Computed values

Calculations on the (001) face of bismuth selenochloride (BiSeCl) (Pnma) (d$_{slab}$ = 11.7 Å) with DFT (r2SCAN) (remark: doubtful: it includes the strain energy of another functional's geometry) yield a surface energy of 0.10 J/m^2.
Calculations on the (010) face of VTiSi$_{4}$ (Amm2) (d$_{slab}$ = 3.5 Å) with PET-OMAD-S (machine-learned potential) yield a surface energy of 2.16 J/m^2.
Calculations on the (10-10) surface of Ga5AlN6 (P31m) (9.6 Å film) with DFT (PBE) yield a surface energy of 1.65 J/m^2.
Calculations on the (11$\bar{2}$0) face of WTiCP (R3m) (d$_{slab}$ = 9.4 Å) with rVV10 (remark: doubtful: it includes the strain energy of another functional's geometry) yield a surface energy of 2.14 J/m^2.
With PBE+D3, we obtain for the (100) face of tin antimonide (SnSb) (Pmna) (d$_{slab}$ = 12.0 Å) (remark: doubtful: it includes the strain energy of another functional's geometry) a surface energy of 0.51 J/m^2.
With DFT (PBE), we obtain for the (10$\bar{1}$0) face of Nb$_{5}$TaN$_{6}$ (P$\bar{6}$2m) (d$_{slab}$ = 8.9 Å) a surface energy of 2.85 J/m^2.
With DFT (PBE), we obtain for the (010) face of GeSiO$_{4}$ (Cmmm) (d$_{slab}$ = 12.3 Å) (remark: doubtful: it includes the strain energy of another functional's geometry) a surface energy of 0.88 J/m^2.
With DFT (PBE), we obtain for the (11$\bar{2}$0) face of CoNiSi$_{4}$ (R$\bar{3}$m) (d$_{slab}$ = 7.6 Å) a surface energy of 1.48 J/m^2.
With DFT-LDA, we obtain for the (010) surface of ZnSnAsP (Cc) (4.1 Å film) (remark: doubtful: it includes the strain energy of another functional's geometry) a surface energy of 0.68 J/m^2.
With PET-OMat-S (machine-learned potential), we obtain for the (100) face of CuCo (C2/m) (d$_{slab}$ = 16.2 Å) a surface energy of 1.72 J/m^2.
Calculations on the (001) face of Au$_{2}$Mn (I4/mmm) (d$_{slab}$ = 12.9 Å) with DFT (PBE) (remark: doubtful: it includes the strain energy of another functional's geometry) yield a surface energy of 1.16 J/m^2.
Calculations on the (10-11) surface of hcp Zn (P63/mmc) (8.3 Å film) with CHGNet 0.3.0 (machine-learned potential) yield a surface energy of 0.36 J/m^2. As measured, Zn (P63/mmc) has a mean surface energy of 0.83 J/m² (at melting point).
With PBE+D4, we obtain for the (10$\bar{1}$0) face of wurtzite boron phosphide (P6$_{3}$mc) (d$_{slab}$ = 8.3 Å) (remark: doubtful: it includes the strain energy of another functional's geometry) a surface energy of 1.92 J/m^2.
Calculations on the (100) face of Ni$_{2}$SrGe$_{2}$ (I4/mmm) (d$_{slab}$ = 12.4 Å) with PET-OMat-S (machine-learned potential) yield a surface energy of 0.93 J/m^2.
Calculations on the (10$\bar{1}$0) face of CoRe$_{3}$ (P6$_{3}$/mmc) (d$_{slab}$ = 4.6 Å) with DFT (PBEsol) (remark: doubtful: it includes the strain energy of another functional's geometry) yield a surface energy of 3.88 J/m^2.
Calculations on the (10-10) surface of CoAl (R-3m) (5.4 Å film) with DFT (PBE) (remark: doubtful: it includes the strain energy of another functional's geometry) yield a surface energy of 1.91 J/m^2.
Calculations on the (010) face of orthorhombic tungsten diphosphide (d$_{slab}$ = 5.6 Å) with DFT (r2SCAN) (remark: doubtful: it includes the strain energy of another functional's geometry) yield a surface energy of 1.49 J/m^2.
Calculations on the (11$\bar{2}$0) face of TaScBa$_{2}$S$_{6}$ (R$\bar{3}$) (d$_{slab}$ = 3.5 Å) with DFT (PBE) yield a surface energy of 0.74 J/m^2.
Calculations on the (100) face of AlNiPtAs (Pmn2$_{1}$) (d$_{slab}$ = 7.4 Å) with DFT (PBE) yield a surface energy of 1.17 J/m^2.
With DFT (r2SCAN), we obtain for the (110) surface of rutile GeO2 (P42/mnm) (12.5 Å film) (remark: doubtful: it includes the strain energy of another functional's geometry) a surface energy of 1.21 J/m^2.
With DFT-LDA, we obtain for the (010) surface of ZrTiSi2 (Pmn21) (13.4 Å film) (remark: doubtful: it includes the strain energy of another functional's geometry) a surface energy of 2.79 J/m^2.
Calculations on the (110) surface of FePtGa2 (P4/mmm) (8.4 Å film) with SevenNet-0 (machine-learned potential) yield a surface energy of 0.88 J/m^2.
Calculations on the (11-20) surface of AlB2-type LuB2 (P6/mmm) (9.6 Å film) with DFT (PBEsol) yield a surface energy of 2.84 J/m^2.
With r2SCAN+rVV10, we obtain for the (100) face of MoFeSi$_{2}$ (P2$_{1}$) (d$_{slab}$ = 9.3 Å) (remark: doubtful: it includes the strain energy of another functional's geometry) a surface energy of 2.91 J/m^2.